ZnCl₂ (space group R-3m) (same cell size and shape as MnCl₂) was studied in rev-vdW-DF2, where its calculated band gap equals 3.74 eV.
Cd₃Zn₃Se₂Te₄ (space group P3m1) (+1% strain applied along the [1-100] axis) was studied in HSE06@PBE, where its calculated band gap equals 0.83 eV.